DFT results

According to r2SCAN meta-GGA, a N–N defect pair (N_O–N_O) in rutile germanium dioxide has a (3+/2+) CTL above the VBM of 0.14 eV, a (2+/0) CTL above the VBM of 0.37 eV, a (0/-) CTL above the VBM of 1.28 eV and a (-/2-) CTL above the VBM of 1.75 eV.

According to HSE06 hybrid DFT, a (001) slab of Sc3SbO7 (C2221) (terminated by Sc2O3 over 2 O, from the bulk band edges) has an ionization energy of 6.0 eV.

According to r2SCAN meta-GGA, a (110) slab of rocksalt rhodium monohydride (terminated by half a layer of RhH over RhH) has a vacuum work function of 4.8 eV.

At the r²SCAN+rVV10 with HSE06 band edges level, interstitial Cd in HgCd3Te4 (I-42m) (in the growth that favours it most) (remark: further charges may be stable) shows a defect formation energy at the valence band maximum (q = +2) of 0.12 eV, a defect formation energy at the valence band maximum (q = +1) of 1.24 eV and a defect formation energy at the valence band maximum (q = 0) of 2.38 eV.

According to r2SCAN meta-GGA, a (0001) slab of Ba2MgC6O6N6 (R-3) (terminated by Ba over C3O3N3, from the bulk band edges) has an electron affinity (EA) of 0.7 eV.

According to HSE06 hybrid DFT, F on S's site in LaCuS2 (P21/c) (site 4e at 0.09 0.73 0.5) (remark: further charges may be stable) has a (+/0) CTL above the VBM of 2.17 eV and a (+/0) CTL below the CBM of 0.02 eV.

At the r2SCAN meta-GGA level, the (100) surface of zinc-blende BP (F-43m) (ending in half a plane of P over B) shows a vacuum work function of 5.4 eV.

At the HSE06 hybrid DFT level, interstitial H in Au3SbS3 (R3c) shows a (+/0) CTL above the VBM of 1.47 eV, a (+/0) CTL below the CBM of 0.53 eV, a (0/-) CTL above the VBM of 1.75 eV and a (0/-) CTL below the CBM of 0.26 eV.

At the r²SCAN with HSE06 band edges level, a vacancy on the vanadium sublattice (v_V) in ε-silver vanadium oxide (site 4i at 0.15 0 0.15) shows a (+/-) CTL above the VBM of 0.24 eV and a (+/-) CTL below the CBM of 1.65 eV.

At the r2SCAN meta-GGA level, a (100) slab of MnP-type tungsten phosphide (terminated by P over W) shows a tensile surface stress τ averaged over in-plane directions of 0.9 N/m.

At the r2SCAN meta-GGA level, the (010) surface of Ba2LaAg5S6 (C2/m) (ending in Ba2LaAg5S6 over Ba2LaAg5S6, from the bulk band edges) shows an ionization energy of 4.6 eV.

According to r2SCAN meta-GGA, As diffusing interstitially in aluminum nitride (charge state -1) has an E_m (3D) of 1.64 eV.